crystal & system & theory & result \\
\hline
gaseous TaCl4(dmae) & name: tetrachloro(2-dimethylaminoethoxo)tantalum & ωB97M-V without VV10//ωB97X-D3(BJ) & permanent dipole moment 6.81 D \\
pair of neutral F and Ru atoms in vacuum & lowest electronic state found, positive when Ru carries the partial positive charge & scalar-relativistic r²SCAN & dipole moment μ at an interatomic distance of 0.5 Å -0.66 D; dipole moment μ at an interatomic distance of 0.6 Å -1.75 D; dipole moment μ at an interatomic distance of 0.7 Å -2.33 D; dipole moment μ at an interatomic distance of 0.8 Å -2.94 D; dipole moment μ at an interatomic distance of 0.9 Å -3.50 D; dipole moment μ at an interatomic distance of 1 Å -3.66 D \\
gaseous Al(iPr)2 & name: diisopropylaluminium & ωB97M-V without VV10//ωB97X-D3(BJ) & permanent dipole moment 0.36 D \\
an isolated pair of neutral Ge and La atoms & lowest electronic state found, positive if the La end is positive & scalar-relativistic r²SCAN & dipole moment μ at an interatomic distance of 1.3 Å 5.16 D; dipole moment μ at an interatomic distance of 1.4 Å 4.29 D; dipole moment μ at an interatomic distance of 1.5 Å 3.59 D; dipole moment μ at an interatomic distance of 1.6 Å 3.53 D; dipole moment μ at an interatomic distance of 1.8 Å 4.92 D; dipole moment μ at an interatomic distance of 2 Å 4.48 D \\
gaseous [Mg(OSiMe3)2]2 & - & PBE0-D3(BJ) & permanent dipole moment 0.02 D; HOMO level -7.29 eV; computed ΔE$_{HOMO}$-LUMO 6.19 eV; zero-point correction 1214.8 kJ mol⁻¹; S°(298 K) 975 J/(mol K); harmonic frequency of the mode with the highest IR intensity 1076 cm⁻¹ \\
pair of neutral F and Cu atoms in vacuum & lowest electronic state found, positive when Cu carries the partial positive charge & scalar-relativistic r²SCAN & dipole moment μ at an interatomic distance of 0.15 Å -1.83 D; dipole moment μ at an interatomic distance of 0.2 Å -1.01 D; dipole moment μ at an interatomic distance of 0.25 Å -0.23 D; dipole moment μ at an interatomic distance of 0.3 Å 0.92 D; dipole moment μ at an interatomic distance of 0.35 Å 0.44 D; dipole moment μ at an interatomic distance of 0.4 Å -0.24 D \\
pair of neutral Na and In atoms in vacuum & lowest electronic state found, positive when In carries the partial positive charge & scalar-relativistic r²SCAN & dipole moment μ at an interatomic distance of 1.8 Å -4.35 D; dipole moment μ at an interatomic distance of 2 Å -2.28 D; dipole moment μ at an interatomic distance of 2.2 Å -2.97 D; dipole moment μ at an interatomic distance of 2.4 Å -3.52 D; dipole moment μ at an interatomic distance of 2.6 Å -3.93 D \\
gaseous Zr(OMe)4(OH2) & - & PBE0-D3(BJ) & permanent dipole moment 0.91 D; HOMO level -7.41 eV; computed ΔE$_{HOMO}$-LUMO 7.05 eV; zero-point correction 499.9 kJ mol⁻¹; S°(298 K) 583 J/(mol K); harmonic frequency of the mode with the highest IR intensity 1208 cm⁻¹ \\